{"compound": "hcp Ru(0001) / 4 atomic planes of bcc Mo(110) / hcp Ru(0001) junction", "system": "written from the bottom layer up, lattice-matched with 15:14:15 surface cells, strains up to 1.8%, close-packed rows misoriented by 11° at the lower interface and 11° at the upper", "method": "r²SCAN", "remark": "an idealized interface", "Mo–Ru interlayer distance (Ru on top) [angstrom]": 2.28, "minimum Mo–Ru distance between the Mo and the top Ru [angstrom]": 2.45}
{"compound": "the fcc Ir(111) / 7 atomic planes of N-terminated rock-salt TiN(111) / fcc Ir(111) junction", "system": "listed from the bottom up, matched at 16:13:16 surface cells, strained by up to 0.5%, each crystal's close-packed rows turned from the last one's by 14° then 14°, the two leads twinned", "method": "r²SCAN", "remark": "an idealized interface; a lower structure may exist", "interlayer separation, TiN to upper iridium [angstrom]": 1.87, "closest N-Ir approach between the TiN and the upper Ir [angstrom]": 1.98, "closest Ti-Ir approach between the TiN and the upper Ir [angstrom]": 2.95}